DFT results

Calculations on Ga1 Pt1 V1 in I4mm, No. 107 with PET-OMat-S (machine-learned potential) yield a modulus of rigidity (Hill average) of 63.00 GPa, a VRH Young's modulus of 168.8 GPa, a C$_{11}$ of 294.4 GPa, a C$_{12}$ of 89.52 GPa, a C$_{13}$ of 151.4 GPa and a C$_{33}$ of 207.9 GPa.
Calculations on As4 In5 Sb1 in I$\bar{4}$, No. 82 with MACE-MPA-0 (machine-learned potential) yield a modulus of rigidity (Hill average) of 18.60 GPa, a VRH Young's modulus of 49.38 GPa, a C$_{11}$ of 67.73 GPa, a C$_{12}$ of 34.51 GPa, a C$_{13}$ of 40.82 GPa and a C$_{33}$ of 61.40 GPa.
With PET-MAD-S 1.6 (machine-learned potential), we obtain for In2 N2 Sc1 Y5 in I4/mmm, No. 139 a modulus of rigidity (Hill average) of 59.81 GPa, a VRH Young's modulus of 145.0 GPa, an ω$_{max}$(Γ) of the simulation cell of 422.5 1/cm, a ΔE$_{mix}$ vs. Pm$\bar{3}$m Sc$_{3}$InN and Pm$\bar{3}$m Y$_{3}$InN of 10.97 meV per atom, a Poisson's ratio (Voigt–Reuss–Hill average) of 0.212 and a longitudinal wave speed c$_{L}$ in a polycrystal of 5.356 km/s.
With DFT (PBEsol), we obtain for BaSr2O3 in Immm a modulus of rigidity (Hill average) of 49.33 GPa, a VRH Young's modulus of 124.4 GPa, a Poisson's ratio (Voigt–Reuss–Hill average) of 0.261, a longitudinal wave speed c$_{L}$ in a polycrystal of 5.258 km/s and a v$_{t}$ (polycrystal) of 2.991 km/s.
Calculations on Fr3K2AgSbP in R3m with DFT (r2SCAN) yield a modulus of rigidity (Hill average) of 7.51 GPa, a VRH Young's modulus of 19.65 GPa, a ΔE$_{mix}$ vs. R$\bar{3}$m Fr$_{3}$K$_{2}$AgSb$_{2}$ and R$\bar{3}$m Fr$_{3}$K$_{2}$AgP$_{2}$ of 0.978 meV per atom, a Poisson's ratio (Voigt–Reuss–Hill average) of 0.308, a longitudinal wave speed c$_{L}$ in a polycrystal of 2.275 km/s and a v$_{t}$ (polycrystal) of 1.199 km/s.
With PET-OMat-S (machine-learned potential), we obtain for Cu1 Ni2 Y1 in R$\bar{3}$m, No. 166 a modulus of rigidity (Hill average) of 36.31 GPa, a VRH Young's modulus of 96.76 GPa, a C$_{11}$ of 189.2 GPa, a C$_{12}$ of 84.05 GPa, a C$_{13}$ of 49.35 GPa and a C$_{33}$ of 140.7 GPa.
With MACE-MPA-0 (machine-learned potential), we obtain for Al5 Cu3 Ir2 in C2/m, No. 12 a modulus of rigidity (Hill average) of 65.35 GPa, a VRH Young's modulus of 166.4 GPa, a Poisson's ratio (Voigt–Reuss–Hill average) of 0.273, a longitudinal wave speed c$_{L}$ in a polycrystal of 5.107 km/s, a v$_{t}$ (polycrystal) of 2.852 km/s and a Debye temperature from elastic wave velocities of 386.1 K.
Calculations on K2Mg2CuAgSe4 in P-1 with PET-OMat-S (machine-learned potential) yield a modulus of rigidity (Hill average) of 6.86 GPa, a VRH Young's modulus of 18.22 GPa, an ω$_{max}$(Γ) of the simulation cell of 315.8 1/cm, a Poisson's ratio (Voigt–Reuss–Hill average) of 0.329, a longitudinal wave speed c$_{L}$ in a polycrystal of 2.715 km/s and a v$_{t}$ (polycrystal) of 1.371 km/s.
With DFT (PBEsol), we obtain for Bi1 Ca1 I6 K1 in P312, No. 149 a modulus of rigidity (Hill average) of 3.59 GPa, a VRH Young's modulus of 9.63 GPa, a C$_{11}$ of 20.05 GPa, a C$_{12}$ of 11.46 GPa and a C$_{13}$ of 6.97 GPa.
Calculations on Cs1 I2 K1 O12 Ti2 in C2, No. 5 with SevenNet-l3i5 (machine-learned potential) yield a modulus of rigidity (Hill average) of 19.80 GPa, a VRH Young's modulus of 52.07 GPa, an ω$_{max}$(Γ) of the simulation cell of 676.3 1/cm, a ΔE$_{mix}$ vs. P312 CsTiO$_{6}$I and P312 KTiO$_{6}$I of 9.053 meV per atom, a Poisson's ratio (Voigt–Reuss–Hill average) of 0.315 and a longitudinal wave speed c$_{L}$ in a polycrystal of 4.375 km/s.
With PET-OMat-S (machine-learned potential), we obtain for Ag1 Sr4 in Fmmm, No. 69 a modulus of rigidity (Hill average) of 8.04 GPa, a VRH Young's modulus of 20.46 GPa, a Poisson's ratio (Voigt–Reuss–Hill average) of 0.273, a longitudinal wave speed c$_{L}$ in a polycrystal of 2.741 km/s, a v$_{t}$ (polycrystal) of 1.532 km/s and a Debye temperature from elastic wave velocities of 143.3 K.
Calculations on Ga1 Te1 Y2 in Cmcm, No. 63 with PET-OMat-S (machine-learned potential) yield a modulus of rigidity (Hill average) of 37.50 GPa, a VRH Young's modulus of 93.69 GPa, a Poisson's ratio (Voigt–Reuss–Hill average) of 0.249, a longitudinal wave speed c$_{L}$ in a polycrystal of 4.379 km/s, a v$_{t}$ (polycrystal) of 2.531 km/s and a Debye temperature from elastic wave velocities of 280.2 K.
With SevenNet-l3i5 (machine-learned potential), we obtain for V3CrRu4 in Im-3m a modulus of rigidity (Hill average) of 51.33 GPa, a VRH Young's modulus of 144.0 GPa, an ω$_{max}$(Γ) of the simulation cell of 225.4 1/cm, a Poisson's ratio (Voigt–Reuss–Hill average) of 0.402, a longitudinal wave speed c$_{L}$ in a polycrystal of 5.812 km/s and a v$_{t}$ (polycrystal) of 2.349 km/s.
With MACE-MPA-0 (machine-learned potential), we obtain for As2 Ba1 Ir2 in I4/mmm, No. 139 a modulus of rigidity (Hill average) of 37.80 GPa, a VRH Young's modulus of 98.37 GPa, a C$_{11}$ of 161.2 GPa, a C$_{12}$ of 69.03 GPa, a C$_{13}$ of 55.44 GPa and a C$_{33}$ of 93.51 GPa.
Calculations on Mo1 Pt4 in I4/mmm, No. 139 with EAM (force field) yield a modulus of rigidity (Hill average) of 51.10 GPa, a VRH Young's modulus of 142.9 GPa, a C$_{11}$ of 316.3 GPa, a C$_{12}$ of 178.2 GPa, a C$_{13}$ of 211.1 GPa and a C$_{33}$ of 266.2 GPa.
With SevenNet-l3i5 (machine-learned potential), we obtain for Fe1 Hf1 Mn1 Si2 in I$\bar{4}$m2, No. 119 a modulus of rigidity (Hill average) of 55.40 GPa, a VRH Young's modulus of 148.8 GPa, a C$_{11}$ of 217.7 GPa, a C$_{12}$ of 163.4 GPa, a C$_{13}$ of 115.7 GPa and a C$_{33}$ of 208.9 GPa.
Calculations on In2 Pd3 Sb1 in Cmcm, No. 63 with PET-OMat-S (machine-learned potential) yield a modulus of rigidity (Hill average) of 16.92 GPa, a VRH Young's modulus of 47.73 GPa, a Poisson's ratio (Voigt–Reuss–Hill average) of 0.411, a longitudinal wave speed c$_{L}$ in a polycrystal of 3.543 km/s, a v$_{t}$ (polycrystal) of 1.379 km/s and a Debye temperature from elastic wave velocities of 169.1 K.
With DFT (r2SCAN), we obtain for Ta2Nb2As3P5 in P1 a modulus of rigidity (Hill average) of 110.5 GPa, a VRH Young's modulus of 267.8 GPa, a ΔE$_{mix}$ vs. Cm TaNbAs$_{4}$ and Cm TaNbP$_{4}$ of 16.91 meV per atom, a Poisson's ratio (Voigt–Reuss–Hill average) of 0.212, a longitudinal wave speed c$_{L}$ in a polycrystal of 6.292 km/s and a v$_{t}$ (polycrystal) of 3.806 km/s.
With WC, we obtain for Ca3PClI2 in P4/mmm a modulus of rigidity (Hill average) of 22.85 GPa, a VRH Young's modulus of 56.77 GPa, a C$_{11}$ of 90.33 GPa, a C$_{12}$ of 14.95 GPa, a C$_{13}$ of 9.90 GPa and a C$_{33}$ of 80.98 GPa.
With MACE-MPA-0 (machine-learned potential), we obtain for In3P2Sb in Cm a modulus of rigidity (Hill average) of 21.58 GPa, a VRH Young's modulus of 57.04 GPa, an ω$_{max}$(Γ) of the simulation cell of 306.4 1/cm, a Poisson's ratio (Voigt–Reuss–Hill average) of 0.322, a calculated Vickers hardness (empirical relation) of 3.259 GPa and a longitudinal wave speed c$_{L}$ in a polycrystal of 4.064 km/s.
With DFT (PBEsol), we obtain for CdHg2Zn2Se5 in R3m a modulus of rigidity (Hill average) of 17.88 GPa, a VRH Young's modulus of 48.41 GPa, a C$_{11}$ of 80.67 GPa, a C$_{12}$ of 40.78 GPa, a C$_{13}$ of 39.46 GPa and a C$_{33}$ of 97.68 GPa.
Calculations on Ag4 Cu3 Pt1 in C2/m, No. 12 with EAM (force field) yield a modulus of rigidity (Hill average) of 42.35 GPa, a VRH Young's modulus of 114.9 GPa, an ω$_{max}$(Γ) of the simulation cell of 226.3 1/cm, a ΔE$_{mix}$ vs. R$\bar{3}$m Pt$_{5}$Cu$_{3}$ and R$\bar{3}$m Ag$_{5}$Cu$_{3}$ of 125.3 meV per atom, a Poisson's ratio (Voigt–Reuss–Hill average) of 0.357 and a longitudinal wave speed c$_{L}$ in a polycrystal of 4.088 km/s.
Calculations on Ir3 Mg1 Nb2 in P4/mmm, No. 123 with PET-OMAD-S (machine-learned potential) yield a modulus of rigidity (Hill average) of 76.09 GPa, a VRH Young's modulus of 202.7 GPa, a C$_{11}$ of 319.7 GPa, a C$_{12}$ of 109.5 GPa, a C$_{13}$ of 173.4 GPa and a C$_{33}$ of 255.4 GPa.
With PET-OMat-S (machine-learned potential), we obtain for Hf3 Ta3 V1 Zr2 in R3, No. 146 a modulus of rigidity (Hill average) of 30.78 GPa, a VRH Young's modulus of 84.74 GPa, an ω$_{max}$(Γ) of the simulation cell of 186.1 1/cm, a ΔE$_{mix}$ vs. P3m1 HfTaZr and P3m1 HfTaV of -17.85 meV per atom, a Poisson's ratio (Voigt–Reuss–Hill average) of 0.377 and a longitudinal wave speed c$_{L}$ in a polycrystal of 3.595 km/s.
Calculations on La1 Pt2 Ti1 Zn1 in I$\bar{4}$m2, No. 119 with MACE-MPA-0 (machine-learned potential) yield a modulus of rigidity (Hill average) of 23.98 GPa, a VRH Young's modulus of 66.97 GPa, a C$_{11}$ of 129.8 GPa, a C$_{12}$ of 94.23 GPa, a C$_{13}$ of 92.29 GPa and a C$_{33}$ of 150.8 GPa.
Calculations on Ag1 Al4 Cu1 in P3m1, No. 156 with SevenNet-l3i5 (machine-learned potential) yield a modulus of rigidity (Hill average) of 25.04 GPa, a VRH Young's modulus of 68.68 GPa, a C$_{11}$ of 118.6 GPa, a C$_{12}$ of 74.93 GPa, a C$_{13}$ of 69.47 GPa and a C$_{33}$ of 138.1 GPa.
Calculations on Cd1 S1 in P4$_{2}$/mnm, No. 136 with GAM yield a modulus of rigidity (Hill average) of 14.70 GPa, a VRH Young's modulus of 39.76 GPa, a C$_{11}$ of 57.21 GPa, a C$_{12}$ of 34.16 GPa, a C$_{13}$ of 36.69 GPa and a C$_{33}$ of 82.27 GPa. In the lab, Cd1 S1 (P63mc) shows a Young's modulus of 45 GPa. In the lab, Cd1 S1 (hexagonal, P63mc) shows a shear modulus of 15 GPa (293 K, polycrystal average from single-crystal data).
Calculations on Ge1 Si2 Ta3 W3 in P$\bar{6}$2m, No. 189 with PET-OMat-S (machine-learned potential) yield a modulus of rigidity (Hill average) of 107.3 GPa, a VRH Young's modulus of 278.4 GPa, a C$_{11}$ of 378.6 GPa, a C$_{12}$ of 168.0 GPa, a C$_{13}$ of 170.7 GPa and a C$_{33}$ of 293.6 GPa.
With DFT (PBEsol), we obtain for Ag1 Cl7 Cs2 in I4/mmm, No. 139 a modulus of rigidity (Hill average) of 6.27 GPa, a VRH Young's modulus of 16.49 GPa, a C$_{11}$ of 23.66 GPa, a C$_{12}$ of 18.87 GPa and a C$_{13}$ of 2.92 GPa.
With PET-OMat-S (machine-learned potential), we obtain for Cu1 Ni1 Si1 Sr1 in P$\bar{6}$m2, No. 187 a modulus of rigidity (Hill average) of 32.28 GPa, a VRH Young's modulus of 84.01 GPa, a C$_{11}$ of 168.9 GPa, a C$_{12}$ of 60.79 GPa, a C$_{13}$ of 26.64 GPa and a C$_{33}$ of 100.6 GPa.
Calculations on H4 Pd1 Rb2 in I4/mmm, No. 139 with DFT (PBEsol) yield a modulus of rigidity (Hill average) of 6.66 GPa, a VRH Young's modulus of 17.30 GPa, a C$_{11}$ of 20.93 GPa, a C$_{12}$ of 9.68 GPa, a C$_{13}$ of 9.82 GPa and a C$_{33}$ of 29.52 GPa.
With PET-OMat-S (machine-learned potential), we obtain for Ni1 Si2 Sr1 in R3m, No. 160 a modulus of rigidity (Hill average) of 42.64 GPa, a VRH Young's modulus of 108.3 GPa, a C$_{11}$ of 160.0 GPa, a C$_{12}$ of 78.95 GPa, a C$_{13}$ of 32.99 GPa and a C$_{33}$ of 118.4 GPa.